DFT results

Crystal	Symmetry	System	Theory	Remark	Result
fluorinated α-Al2O3(0001), with 10.2 F per nm²	-	reaction Al* + 3 F* + 3 SiH4(g) → Al vacancy + AlH3(g) + 3 SiH3F(g) at a top Al atom (originally bonded to 3 F and 3 O), in a rebuilt form of the surface, 1.37 nm² cell	rev-vdW-DF2//r²SCAN+rVV10	r2SCAN+rVV10 missed its lab check on which materials etch; the starting site has a lower form; the surface has many rebuilt forms, and lower ones may exist	overall ΔE per removed atom 5.83 eV
the Al adatom on Al/Lu-terminated L12 Al3Lu(111)	-	ideal cut	PBEsol	the same calculation in r2SCAN missed its lab check on pure metals' adatoms; this ideal face wouldn't be stable in equilibrium	migration barrier 0.71 eV
reaction Al(CH3CH(CH2)CH3)3Cl* + Cu* → Al(CH3CH(CH2)CH3)2Cl* + Cu(CH3CH(CH2)CH3)* on Al-terminated θ-CuAl2(001)	-	-	rev-vdW-DF2	this method missed its lab check; the surface itself rearranges; the saddle is only one stage's, and another may be higher; DFT didn't follow the whole path; the saddle is mainly another motion than the bond's breaking	activation energy relative to the separately adsorbed reactants 0.42 eV
HfB2	P6/mmm, No. 191	ruthenium substitutional on hafnium (Ru_{Hf}), rich limits set by the pure elements or spontaneous vacancies, ignoring other compounds	PBEsol on r²SCAN geometries	not checked against measurements; may not be converged with the cell's size	dissolution energy of Ru from bulk Ru (Hf-rich) 4.56 eV; dissolution energy of Ru from bulk Ru (B-rich) 1.33 eV